compound, symmetry, theory, interband ε2 (3 eV), interband ε2 (5 eV)
GaRu2Sc8, "Imm2, No. 44", r²SCAN, 16, 6.6
Nb4W5, I4/mmm, r²SCAN, 21, 24